[r2SCAN+rVV10//rev-vdW-DF2] SiHCl2* on Si-terminated tetragonal WSi2(112) with F* preadsorbed at 14.5 nm⁻², surface cell area 1.24 nm² (remark: the same calculation in rev-vdW-DF2 missed its lab check on clean surfaces; the surface itself rearranges; the layer rearranges into a higher form than its reference, and a lower one may exist; the layer has a lower arrangement that the search missed; may include a further rebuilding of the surface): formation energy E_f with respect to gaseous HCl, SiH4 and H2 = -2.07 eV
[rev-vdW-DF2] CH3N adsorbed on Al-terminated NiAl(100) (remark: this method missed its lab check): formation energy E_f with respect to gaseous CH4, NH3 and H2 = -0.01 eV
[HSE06 (relaxed in HSE06)] substitutional Cl on the O site in amorphous Ga-Zn-O (Ga:Zn = 1:5), n-type limit (E_F at the CBM), ½Cl2 and ½O2 reservoirs, O site with pre-defect bonds to Zn of 1.82, 2.05, 2.12 and 2.18 Å (remark: a learned potential made the glass; not checked against measurements; one site in one model; includes a lasting rearrangement of the glass): ΔE_f (charge +1) = 0.41 eV
[optB88-vdW//rev-vdW-DF2] CH2CC* on Al/Cu-terminated η2-CuAl(001), Miller indices in the b < c < a setting (remark: the same calculation in rev-vdW-DF2 missed its lab check): energy of formation from CH4(g) and H2(g) = 4.00 eV
[rev-vdW-DF2] Rh(100) with adsorbed BHOC(CH3)(CHC(CH3)(O)) (remark: this method missed its lab check; a bond is so stretched that an adsorbate may be little more than its pieces; some starts fell apart, so it may be short-lived): formation energy relative to BH3(g), H2O(g), CH4(g) and H2(g) = 1.52 eV
[rev-vdW-DF2] Ta(NH2)Cp(CO)2 adsorbed on N-terminated ε-TaN(10-11) (remark: this method missed its lab check): formation energy with Ta(s), CH4(g), H2O(g), NH3(g) and H2(g) as reference species = 3.69 eV
[RPBE//rev-vdW-DF2] SiH3SiH2 adsorbed on the Ru/Si-terminated (110) facet of RuSi with CsCl-type structure at an O precoverage of 12.3 per nm², surface cell area 0.97 nm² (remark: the same calculation in rev-vdW-DF2 missed its lab check on clean surfaces; the surface itself rearranges; the layer rearranges into a lower form than its reference; the search may have missed a lower arrangement of the layer; may include a further rebuilding of the surface): energy of formation from SiH4(g) and H2(g) = 0.84 eV
[optB88-vdW//rev-vdW-DF2] COOH adsorbed on CH2CHCH2-precovered Ir(211) with 1.8 CH2CHCH2 per nm², surface cell area 1.09 nm² (remark: the same calculation in rev-vdW-DF2 missed its lab check on clean surfaces): formation energy E_f with respect to gaseous H2O, CH4 and H2 = 0.62 eV, adsorption energy difference from the bare surface (positive if weaker) = 0.06 eV
[r2SCAN+rVV10] O vacancy near the interface between amorphous Al2O3 and monolayer MoS2, Al2O3 on top, interface 2, 5.3 Å into a-Al2O3, site CN = 3 (Al), ε_F at VBM of ML-MoS2, μ set by the O2 molecule (remark: one site in one model; a nearby site is lower; a lower state of another sort isn't counted; not converged with the cell's size; a lower structure may be missing; not checked against measurements): ΔE_f, charge state +2 = 1.98 eV
[r²SCAN] Ga on Al's site near the interface of amorphous Al2O3 on amorphous InGaZn4O7, 0.0 Å into the amorphous InGaZn4O7 from interface 2, at a site bonded to 4 O, Fermi level at the VBM of amorphous InGaZn4O7, against α-Ga and fcc Al (remark: one site in one model; not checked against measurements): ΔE_f, charge state 0 = 3.08 eV
[rev-vdW-DF2] adsorbed SiH2CH3 on the Si-terminated CoSi2(111) slab with a preadsorbed iPr-amd coverage of 1.3 nm⁻², 1.49 nm² cell, iPr-amd: N,N'-diisopropylacetamidinate (remark: this method missed its lab check on clean surfaces): formation energy E_f with respect to gaseous CH4, SiH4 and H2 = -0.41 eV
[rev-vdW-DF2] CHCHCHCHCHC/RuAl(110) with mixed Al/Ru termination (remark: this method missed its lab check): energy of formation from CH4(g) and H2(g) = 5.48 eV
[rev-vdW-DF2] Mo(cyclo[CCHCHCHCH])Cp adsorbed on Mo/Si-terminated tetragonal MoSi2(110) (remark: this method missed its lab check; an adsorbate's ring lies on the surface, and has nearly left its metal): formation energy (reference species: Mo(s), CH4(g), H2(g)) = 9.76 eV
[rev-vdW-DF2] Ni(C2H5)Cl adsorbed on the (10-11) facet of Ni2Al3 with Al as the terminating layer (remark: this method missed its lab check): energy of formation from Ni(s), CH4(g), HCl(g) and H2(g) = -1.42 eV
[DD-PBE0] amorphous indium gallium oxide (In:Ga = 1:1 in atomic ratio) with interstitial chlorine, where at charge -1 it settles as chloride, Cl forming 2.43 Å and 2.95 Å bonds to In, Fermi level at the bottom of the conduction band, ½Cl2 as the reference state (remark: a learned potential made the glass; not checked against measurements; one site in one model): ΔE_f (charge -1) = -1.13 eV
[HSE06] Ga-site W near the a-HfO2/a-InGa3Zn2O8 interface, 0.9 Å into the amorphous InGa3Zn2O8 from interface 2, at a site bonded to 4 O, Fermi level at the VBM of amorphous InGa3Zn2O8, against bcc W and α-Ga (remark: one site in one model; a hybrid's energy for a metal is a doubtful reference; not checked against measurements): ΔE_f, charge state +1 = -0.64 eV, ΔE_f, charge state 0 = 2.63 eV
[r²SCAN] interstitial H near the SiO2/Al0.25Ga0.75N interfaces on both polar faces, 1.5 Å into the amorphous SiO2 from interface 1, the metal face, (0001), of Al0.25Ga0.75N against SiO2, bonded to 1 O at charge +1, bonded to 1 Ga at charge -1, Fermi level at the VBM of Al0.25Ga0.75N, against H2 molecules (remark: one site in one model; the H stays a proton, with its electrons on the stack's own atoms; not checked against measurements): ΔE_f, charge state 0 = 0.98 eV
[HISS] Zr-site Al near the a-ZrO2/a-Al2O3 interface, 2.7 Å into the amorphous ZrO2 from interface 1, at a site bonded to 8 O, Fermi level at the VBM of amorphous ZrO2, against fcc Al and hcp Zr (remark: one site in one model; a hybrid's energy for a metal is a doubtful reference; not checked against measurements): ΔE_f, charge state 0 = 4.72 eV
[HSE06] O vacancy near the interface of SiO2 on Si3N4 (model 2), site in the amorphous SiO2 film, 2.2 Å off interface 1, CN = 2 (Si), electron chemical potential at the a-Si3N4 VBM, with respect to O2 molecules (remark: one site in one model; not checked against measurements): ΔE_f, charge state +2 = 5.60 eV, ΔE_f, charge state +1 = 6.01 eV, ΔE_f, charge state 0 = 5.93 eV, ΔE_f, charge state -1 = 10.06 eV
[HSE06] amorphous indium gallium zinc oxide (In:Ga:Zn = 3:1:1 in atomic ratio) with interstitial oxygen, mean over 3 sites with 2 In + 1 Ga + 1 Zn around the defect's anion, Fermi level at the conduction band minimum, against ½O2 (remark: a learned potential made the glass; not checked against measurements, and a related check on crystals missed): ΔE_f (charge -2) = -0.32 eV
[rev-vdW-DF2] hydrogen atom adsorbed on Al/Co-terminated CoAl (110) at a N(CH3)2 precoverage of 3.3 per nm², surface cell area 0.91 nm² (remark: this method missed its lab check on clean surfaces): formation energy relative to H2(g) = -0.75 eV, adsorption energy difference from the bare surface (positive if weaker) = -0.01 eV
[optB88-vdW//rev-vdW-DF2] PCH3 adsorbed on Al/Cu-terminated θ-CuAl2 (101) slab (remark: the same calculation in rev-vdW-DF2 missed its lab check): formation energy E_f with respect to gaseous CH4, PH3 and H2 = -0.39 eV
[r²SCAN] missing O atom near the interface of amorphous Y2O3 with amorphous SiO2, 1.3 Å from interface 1 in a-SiO2, coordinated by 2 Si and 1 Y, E_F at the a-Y2O3 VBM, chemical potential referenced to O2 molecules (remark: one site in one model; not checked against measurements): ΔE_f, charge state 0 = 5.83 eV
[HSE06] oxygen interstitial near the heterointerface of an amorphous HfO2 film on amorphous In2O3, d = 0.3 Å into a-HfO2 (interface 2), coordination 1 Hf + 2 O for charge +2 and 3 Hf for charge -2, Fermi level at the a-In2O3 valence-band maximum, μ from O2 molecules (remark: one site in one model; not converged with the cell's size; its depth differs with its charge; not checked against measurements): ΔE_f, charge state -1 = 2.78 eV
[HSE06] vacant O site near the junction of Si4O5N2 with the (001) surface of Si, depth 4.8 Å from interface 2 into amorphous Si4O5N2, site bonded to 2 Si, E_F at VBM(Si), relative to gas-phase O2 molecules (remark: one site in one model; the carrier is trapped on other atoms nearby; its rebonding leaves an atom further out short of a bond; not checked against measurements): ΔE_f, charge state +1 = 6.29 eV
[r2SCAN+rVV10//rev-vdW-DF2] CH3O adsorbate on Ru(10-15) with a preadsorbed chd density of 1.2 nm⁻², 1.69 nm² cell, chd: 1,3-cyclohexadiene (remark: the same calculation in rev-vdW-DF2 missed its lab check on clean surfaces): formation energy E_f with respect to gaseous CH4, H2O and H2 = 0.09 eV
[r²SCAN] interstitial C near the interface of SiO2 on 4H-SiC(1-100), 1.0 Å into the amorphous SiO2 from interface 1, bonded to 1 C + 1 O at charge +2, bonded to 1 O at charge -2, Fermi level at the VBM of 4H-SiC, against graphite (remark: one site in one model; includes a wider rearrangement of the stack; not checked against measurements): ΔE_f, charge state +2 = 0.49 eV
[HSE06] Si on Hf's site near the interface of HfO2 on Si(001), 3.6 Å into the amorphous HfO2 from interface 1, the upper (001) face of Si against HfO2, at a site bonded to 8 O, Fermi level at the VBM of Si, against Si and hcp Hf (remark: one site in one model; includes a wider rearrangement of the stack; not converged with the cell's size; a hybrid's energy for a metal is a doubtful reference; not checked against measurements): ΔE_f, charge state 0 = 1.39 eV
[optB88-vdW//rev-vdW-DF2] SiHCl2 on MnP-type RhSi(011) (axes b < a < c), Si termination, precovered with 20.2 Rh per nm², surface cell area 1.58 nm² (remark: the same calculation in rev-vdW-DF2 missed its lab check on clean surfaces): formation energy E_f with respect to gaseous HCl, SiH4 and H2 = -4.32 eV
[rev-vdW-DF2] atomic Si adsorbed on Si-terminated Mo3Si(110) precovered with 17.7 F per nm², surface cell area 1.35 nm² (remark: this method missed its lab check on clean surfaces; the surface itself rearranges; the layer rearranges into a higher form than its reference, and a lower one may exist; an adsorbed state may be short-lived): energy of formation from SiH4(g) and H2(g) = 2.67 eV, adsorption energy difference from the bare surface (positive if weaker) = 3.25 eV
[HISS] O vacancy in amorphous In–Si–O with a cation ratio In:Si of 14:1, mean over sites, E_F = E_c, versus ½O2 (remark: a learned potential made the glass; not checked against measurements): ΔE_f (charge +2) = 3.01 eV
[r2SCAN+rVV10//rev-vdW-DF2] CH adsorbed on Co/Si-terminated CoSi(100) precovered with 15.4 Si per nm², 1.17 nm² cell (remark: the same calculation in rev-vdW-DF2 missed its lab check on clean surfaces; the slab's lower magnetic state isn't used): energy of formation from CH4(g) and H2(g) = 0.34 eV, adsorption energy difference from the bare surface (positive if weaker) = -0.90 eV